(001)-(2×1) surface of Si, clean away from the reaction site, reaction BH2* → BH* + H* (decomposition of an adsorbed fragment; the group's H moves to a surface Si atom that is three or more bonds from its site, and its B atom bonds to a surface Ge atom that is bonded to its site) at the two atoms of one dimer (Ge-BH2 and Ge-H), 2.36 nm² supercell
functional: r2SCAN+rVV10
remark: a state with two lone dangling bonds may have a lower, spin-polarized form; the surface rearranged as it relaxed
product-state bond length of the newly formed H–Si bond: 1.49 Å
product-state bond length of the newly formed B–Ge bond: 2.03 Å

OH-terminated amorphous SiO₂ (4.1 OH nm⁻²), reaction C2H2N3* + H2 → triazole + H* at a full inhibitor layer of 1,2,4-triazole (bound by triazole + OH* → C2H2N3* + H2O; 3.4 per nm²), surface cell area 1.45 nm²
functional: r2SCAN+rVV10
remark: one patch of a glass that a learned potential made; the slab has a lower form
bond distance of the new H-Si bond in the final state: 1.47 Å